At the ωB97M-V/C-PCM//B3LYP-D4 level, H3O⁺-mediated hydrolysis of the Si–O bond of Si(OH)3-OH in water (4 additional explicit water molecules, 1 M etchant, associative mechanism) (remark: this method missed its lab check; probably too high, as the hydronium must stay beside the bond) shows a largest free energy barrier at 25 °C measured from the reactants or any preceding minimum of 71.9 kJ/mol and a log10 of the reaction rate per bond in 1/s from the Eyring equation at 25 °C with 1 M etchant of 0.2.